First-principles data

HSE06 predicts that vanadium (V, which isn't a vacancy) on Sb's site in BiSbTe3 (P2/m) (an ordered alloy) (remark: a further charge may be stable; this method missed its lab check) has a highest stable defect charge state of 0.00 e and a lowest stable charge state of -1 e.
HSE06 gives Mo in an interstitial position in antimonselite (antimony selenide) (remark: a lower state may be missing; a charge may not be stable; a further charge may be stable; this method missed its lab check) a highest stable defect charge state of 6 e and a lowest stable charge state of -4 e.
r2SCAN with HSE06 band edges predicts that K on Ce's site in ceria (CeO2) (Fm-3m) (remark: a further charge may be stable) has a highest stable defect charge state of 1 e and a lowest stable charge state of -3 e.
HSE06 predicts that Ir substituting for Ti in tetragonal lead titanate (P4mm) (remark: a further charge may be stable) has a highest stable defect charge state of 2 e.
r2SCAN+rVV10 with HSE06 band edges gives interstitial Cu in zinc-blende CdTe (F-43m) (remark: a lower state may be missing) a highest stable defect charge state of 1 e and a lowest stable charge state of 0.00 e.
HSE06 gives Pd in an interstitial position in α-quartz germanium dioxide (P3₁21) (remark: a lower state may be missing; this method missed its lab check) a highest stable defect charge state of 3 e and a lowest stable charge state of -1 e.
HSE06 predicts that Pd in an interstitial position in PZT 50/50 (R3m) (remark: a further charge may be stable; a lower state may be missing; this method missed its lab check) has a highest stable defect charge state of 4 e and a lowest stable charge state of 0.00 e.
HSE06 gives Li in an interstitial position in InAlP₂ (P4̄m2) (remark: a lower state may be missing; this method missed its lab check) a highest stable defect charge state of 1 e and a lowest stable charge state of 0.00 e.